Q: What does r2SCAN+rVV10 give for a surface Al atom (bonded to 3 O, and to C of the adsorbate; 0.2 Å below the adsorbate-free surface's top heavy atom) beside reacted AlMe2Cl (split into C2H6Al (on Al and O) and Cl (on Al)) on Al2O3 (amorphous, bare surface) (coverage 0.90 per nm²) (remark: one small patch, and a learned potential made the glass; other products may be lower)?
A: The shortest bond length Al-O is 1.68 Å, the longest bond length Al-O is 1.78 Å and the bond length Al-C (to the adsorbate) is 2.18 Å.